Computed values

clean W(110), reaction HfCpCl3 → Hf(C5H5)Cl2* + Cl* (HfCpCl3 = trichloro(cyclopentadienyl)hafnium) at a full inhibitor layer of acetic acid (bound by AcOH → C2H3O2* + ½ H2; 7.4 per nm²), less one molecule per cell,, cell footprint 1.48 nm²; r²SCAN+rVV10 (remark: not checked against measurements; a product has no bond to the surface, and might desorb; the inhibitors move aside, over an unknown barrier); reaction energy before product desorption, relative to the separated reactants 1.23 eV
bond scission of adsorbed NCCHO that gives CHCN* and O* on copper (111); RPBE//rev-vdW-DF2 (remark: not checked against measurements); reaction energy with each species adsorbed separately 0.34 eV